First-principles data

AuBe5-type ZrNi5 (space group F-43m), double counting: fixed, kelvin: 600, wavelength: 633
functional: r²SCAN+DMFT at 600 K with a fixed double counting, paramagnetic, from the conductivity under 0.5 eV
DMFT plasma energy from the partial conductivity sum rule with a cutoff of 0.5 eV: 4.27 eV